First-principles data

The initial uptake of Mo(CO)6 after the inhibitor aniline (100 Pa; a layer with a one-molecule gap in each cell wherever it stays) on bare Mo(110) surface relative to amorphous SiO₂ with 4.1 OH nm⁻² (precursor partial pressure 10 Pa) was studied in transition-state theory on r2SCAN+rVV10 (no better than guessing on published processes) (remark: this method missed its lab check on sticking probabilities; first steps on ideal surfaces, not a film's selectivity; one patch of a glass that a learned potential made; the slab has a lower form; this approach missed its lab check on selectivity; uptake on Mo(110) may be too high), where its log10 of the uptake rate on Mo(110) over that on SiO2 (150 °C) equals 9.9, its log10 of the uptake rate on Mo(110) over that on SiO2 (250 °C) equals 8.8 and its log10 of the uptake rate on Mo(110) over that on SiO2 (350 °C) equals 8.1.